DFT results

At the a mean-field microkinetic model on rev-vdW-DF2 (worse than guessing on published processes) level, thermal Mo ALD (Mo(N(CH₃)₂)4 + H₂) on Mo(110) (doses: 10 Pa for 2 s then 100 Pa for 10 s, with 5 s purges) (remark: this model missed its lab check; the model has no sink for the precursor's carbon, so any that stays limits growth; saturation is unsure, as dense layers rebuild the surface; no growth of Mo, with solid C favoured; that may be false, as this functional puts deposition too far uphill; not yet steady) shows a net Mo growth per cycle (400 °C) of 0.0059 atoms/nm². According to a mean-field microkinetic model on r²SCAN+rVV10//rev-vdW-DF2 (worse than guessing on published processes), thermal atomic layer deposition of MoSi₂ from MoO₂Br₂, followed by SiH₄ and then H₂, on the Si-terminated (112) surface of tetragonal MoSi₂ (doses: 10 Pa for 2 s then 100 Pa for 10 s then 100 Pa for 10 s, with 5 s purges) (remark: this model missed its lab check; some by-products' volatility is assumed; saturation is unsure, as dense layers rebuild the surface; no growth of MoSi2, with solid SiO2 favoured; that may be false, as this functional puts deposition too far uphill; not yet steady) has a net Mo growth per cycle (100 °C) of 0.00 atoms/nm² and a net Si growth per cycle (100 °C) of 0.020 atoms/nm².